When Au1 Sc1 Se2 in P3m1 (+2.4% (11-20) biaxial strain) is calculated with PBEsol, the out-of-plane strain ε⊥ for the (11-20) orientation is -2.082 %.
When HfMo5CN5 in P3m1 (-3% biaxial strain in the (11-20) plane) is calculated with r2SCAN, the out-of-plane strain ε⊥ for the (11-20) orientation is 2.469 %.
We ran PBEsol on Mo1 Ru6 Ti1 in P-6m2 (-0.8% (11-20) biaxial strain) and found that its out-of-plane strain ε⊥ for the (11-20) orientation is 0.821 %.
We ran r2SCAN on Al6 C10 Hf3 Zr3 in P3m1 (+3% (11-20) biaxial strain) and found that its out-of-plane strain ε⊥ for the (11-20) orientation is -1.261 %.
When ordered Sn0.5Ge0.5 in P-6m2 (+3% (11-20) biaxial strain) is calculated with PBEsol, the out-of-plane strain ε⊥ for the (11-20) orientation is -1.592 %.
When hafnium carbide in R3m (+2.4% (11-20) biaxial strain) is calculated with PBEsol, the out-of-plane strain ε⊥ for the (11-20) orientation is -2.635 %.
We ran r2SCAN on Au2 Cu1 In1 Sn1 in P3m1 (-1.5% (11-20) biaxial strain) and found that its out-of-plane strain ε⊥ for the (11-20) orientation is 2.301 %.
When As1 Ga1 In1 N1 in R3m (-2% (11-20) biaxial strain) is calculated with PBEsol, the out-of-plane strain ε⊥ for the (11-20) orientation is 3.059 %.